Calculated properties

Mo substitution for Co at the Σ11 (113)[1$\bar{1}$0] symmetric tilt GB in fluorite CoSi$_{2}$, 1 solute atom per 0.94 nm² by PBEsol (remark: not checked against measurements) -> E$_{seg}$ at the most stable segregation site, relative to a substitutional site in bulk CoSi$_{2}$ (negative if bound) -1.57 eV